Within r²SCAN, SnAuBa (P-6m2) (remark: doubtful: it relaxed to a cell whose proportions differ from the given one's by over 8%) is found to have a calculated bandgap energy of 0.00 eV. A neutral Hf vacancy (site 1 of 2) in Hf4GaC2Se (P-6m2) (32-atom cell) was studied in PBEsol, where its electronic DOS in a window of about ±0.4 eV centered on the Fermi energy equals 0.300 states/eV per atom. Nb4TeS7 (P3m1) was studied in r²SCAN+D3(BJ), where its electronic DOS in a window of about ±0.4 eV centered on the Fermi energy equals 0.520 states/eV per atom and its energy of mixing ΔE_mix (reference states: NbTe2 and NbS2, both in space group P-3m1) equals 8.210 meV per atom. The (11-20) surface plane of Sc2SiSe (R-3m) (3.8 Å film) was studied in r²SCAN+SOC, where its E_vac − E_CBM equals 3.89 eV. Within PET-OMat-S (machine-learned potential), NaLiAu2Br4 (P2/m) is found to have an energy of mixing ΔE_mix (reference states: LiAuBr2 and NaAuBr2, both in space group R-3m) of 6.306 meV per atom. A 2D form of CaFAt (P4/nmm) (3 layers) was studied in vdW-DF2, where its valence band maximum below the vacuum level equals 6.01 eV. Within SCAN+rVV10, the (11-20) surface of Ag4Al3 (R3m) (4.4 Å film) is found to have an E_vac − EF of 4.49 eV. Within r²SCAN+SOC, the (100) surface plane of SnSc5Te5 (C2/m) (6.1 Å film) is found to have an electronic DOS in a window of about ±0.2 eV centered on the Fermi energy of 0.453 states/eV per atom. Within HISS, the (100) surface plane of GaAg3Sr (I4mm) (7.0 Å film) is found to have an E_vac − EF of 3.72 eV. CdH2F4 (Fddd) was studied in r²SCAN, where its median energy of optical transitions equals 15.20 eV. Within PBEsol, neutral O in an interstitial position in ordered Ga0.4Al0.6P (I-4m2) (50-atom cell, from the pure elements) is found to have a defect formation energy of -1.95 eV. The (10-11) surface of SrAg2Te2 (P-3m1) (10.6 Å film) was studied in N12, where its E_vac − E_CBM equals 2.96 eV. A 2D form of SnMgO2 (Pmm2) (1 layer) was studied in r²SCAN, where its calculated bandgap energy equals 2.74 eV. The (100) surface of ScIrGa (Pnma) (9.5 Å film) was studied in r²SCAN, where its electronic DOS in a window of about ±0.2 eV centered on the Fermi energy equals 0.608 states/eV per atom. Ca incorporated on the Gd sublattice in L21 InPd2Gd (1 in 8) was studied in PBEsol, where its lattice constant a equals 6.725 angstrom, its average of the 8 shortest interatomic distances from the doping site equals 2.946 angstrom and its per-atom volume change ΔV/V0 equals -0.201 %. Bi substituting for Sn in SnGeSi3 (R-3m) (1 in 6) was studied in r²SCAN, where its lattice constant a equals 4.051 angstrom, its unit-cell edge length c equals 49.74 angstrom, its average of the 4 shortest interatomic distances from the doping site equals 2.668 angstrom and its per-atom volume change ΔV/V0 equals 0.689 %. The (10-10) surface plane of CoTa (P6_3/mmc) (4.3 Å film) was studied in PBEsol+SOC, where its electronic DOS in a window of about ±0.2 eV centered on the Fermi energy equals 1.434 states/eV per atom, its highest spin magnetic moment among all atomic sites equals 0.932 μ_B and its maximum magnitude of the site-projected orbital moment equals 0.083 μ_B. The (101) surface plane of In4CuNi (P4/mmm) (14.3 Å film) was studied in r²SCAN (remark: doubtful), where its electronic DOS in a window of about ±0.2 eV centered on the Fermi energy equals 0.460 states/eV per atom. The neutral Ge vacancy (site 3 of 6) in ordered Sn0.25Si0.25Ge0.5 (Pmm2) (32-atom cell, from the pure elements) was studied in AM05 (remark: doubtful: it includes the strain energy of another functional's geometry), where its defect formation energy equals 2.21 eV. The neutral Ca vacancy (site 3 of 3) in YMg4Ca5 (P4/mmm) (40-atom cell) was studied in HSE06, where its electronic DOS in a window of about ±0.4 eV centered on the Fermi energy equals 0.872 states/eV per atom. Bi incorporated on the Ge sublattice in ordered Si0.5Ge0.25Sn0.25 (P-3m1) (1 in 8) was studied in PBEsol, where its substitution energy equals 1.08 eV. Pd incorporated on the Si sublattice in silicon disulfide (P2_1/c) (1 in 12) was studied in r²SCAN+rVV10 (remark: doubtful: it includes the strain energy of another functional's geometry), where its substitution energy equals 3.39 eV. Within TM, nitinol (P4/nmm) is found to have an electronic DOS in a window of about ±0.4 eV centered on the Fermi energy of 1.176 states/eV per atom. Within TM, a (001)-oriented film of LaBa2O3 (about 12 Å thick (on the ordered crystal's own axes), with Ca for the outermost Ba) is found to have an electronic DOS in a window of about ±0.2 eV centered on the Fermi energy of 0.368 states/eV per atom.